Simulation summary

* monoclinic Mg2InAl3O8 (C2/m, No. 12), neutral point defect V_Al (4-fold site), 28-atom host supercell: MS0 total magnetization of the cell 3 μ_B, largest local magnetic moment (spin contribution) 0.667 μ_B
* perovskite calcium titanate (Pnma, No. 62), point defect Co_Ca, sublattice concentration 1/8: PBEsol total magnetization of the cell 3 μ_B, largest local magnetic moment (spin contribution) 2.289 μ_B
* tetragonal BaTiN2 (P4/nmm, No. 129), neutral point defect V_N (4-fold site), 32-atom host supercell: mBEEF (remark: doubtful) total magnetization of the cell 0.111 μ_B, largest local magnetic moment (spin contribution) 0.016 μ_B
* rhombohedral K3ScCl6 (R-3, No. 148), point defect Ti_Sc, sublattice concentration 1/4: r²SCAN total magnetization of the cell 1 μ_B, largest local magnetic moment (spin contribution) 0.877 μ_B
* LiO2Cl, S substituting for Cl in a sheet, 1 in 8: PBEsol total magnetization of the cell 1 μ_B
* MnPt2Se6, point defect P_Se (next to 1 Mn and 2 Pt) in a sheet, sublattice concentration 1/18: r²SCAN total magnetization of the cell 10 μ_B, largest local magnetic moment (spin contribution) 3.385 μ_B
* hexagonal BaZnCO3F2 (P6_3/m, No. 176), point defect Se_F, sublattice concentration 1/12: r2SCAN+D3(BJ)-ATM total magnetization of the cell 1 μ_B, largest local magnetic moment (spin contribution) 0.517 μ_B
* PtV2Te6, neutral point defect Pt_V in a sheet, 27-atom host supercell: r²SCAN (remark: doubtful) total magnetization of the cell 6.952 μ_B